First-principles data

* gas-phase addition pathway from Ta((CH3)3CN)(N(CH3)2)3 + NH3 to Ta((CH3)3CNH)(N(CH3)2)3(NH2): ωB97M-V//ωB97X-D3(BJ) (remark: not checked against measurements) enthalpy barrier at 298 K with respect to the free reactants on the singlet potential energy surface 52.7 kJ mol⁻¹